1. Sr3Ga2GeSi in C2, Zn substituting for Ge, 1 in 5: r²SCAN+D3(BJ) (remark: doubtful: it includes the strain energy of another functional's geometry) substitution energy 1.44 eV
2. Li2HCl(11-20) slab in R-3m, No. 166, slab thickness = 5.0 Å: GGA-PBEsol computed smallest direct gap 3.242 eV
3. SnIn4Mg4 in I4/mmm, No. 139: MACE-MPA-0 (machine-learned potential) lowest optical phonon at the zone centre (negative if imaginary) 39.58 cm⁻¹
4. Ga4N3P in I-42m, neutral P vacancy, 32-atom cell: SCAN computed widest gap near the Fermi level 1.234 eV, computed gap between filled and empty levels 0.000 eV
5. HfWRuC in P-6m2, neutral Ru vacancy (next to 6 Hf and 6 Ru), 32-atom cell, from the pure elements: GGA-PBEsol formation energy 2.26 eV
6. Ba2PI(11-20) slab in R-3m, No. 166, slab thickness = 4.7 Å: HSE mean distance to the nearest neighbour 3.081 Å, distance between the film's outermost nuclei 2.709 Å, shortest distance between two atoms 2.943 Å
7. Pd8AuIn2 in C2/m: r²SCAN computed band gap 0.00 eV
8. SrPtAl6 in P4/mmm: HSE density of states within about 0.4 eV of the Fermi level 0.246 states/eV per atom
9. Rh9La3B2Ge in P-3m1, No. 164, neutral point defect V_{B}, relative to the pure elements, supercell of 30 atoms: r²SCAN+rVV10+SOC (remark: doubtful: it includes the strain energy of another functional's geometry) formation energy 1.55 eV
10. Al4PtCo3 in R3, No. 146: PBEsol+SOC net magnetic moment 0.10 μB per atom
11. Rh4GaAl3 in P4/mmm, Ru substituting for Rh, 1 in 16: HSE03 density of states within about 0.4 eV of the Fermi level 0.193 states/eV per atom
12. V2TiHfO8 in Cmmm, No. 65: r²SCAN density of states within about 0.4 eV of the Fermi level 0.195 states/eV per atom, spin polarisation near the Fermi level 98.33 %, largest spin moment on one atom 0.885 μB
13. Sb8Se3 in C2/m, No. 12, point defect Br_{Se} (3-fold site), 1/9 substitution: PET-OMat-S (machine-learned potential) (remark: doubtful: it includes the strain energy of another functional's geometry) substitution energy -0.12 eV
14. GaZnAu4Sc2(11-20) slab in R-3m, No. 166, slab thickness = 11.5 Å: HISS density of states within about 0.2 eV of the Fermi level 0.383 states/eV per atom
15. Ba2BiTaO6 in R-3, Sn substituting for Ta, 1 in 4: r²SCAN+D3(BJ) substitution energy 5.93 eV
16. In5GaN5Sb in P3m1, neutral N vacancy (site 4 of 5), 36-atom cell: GGA-PBEsol density of states within about 0.4 eV of the Fermi level 0.172 states/eV per atom